Simulation summary

Compound  Case  Theory  Remark  Closest approach of the projectile to any Al atom [Å]  Greatest recoil energy of any of the slab's Al atoms [eV]
pristine Al(100)  one impact of a neutral 50 eV Ar atom, arriving at 90° to the surface plane, directed at a point 0.1 Å from the highest aluminum atom, line of approach 0.10 Å from top Al and 1.90 Å from Al 2.1 Å down from the top, target at 0 K  r²SCAN molecular dynamics  one trajectory, not a mean  1.34  40.87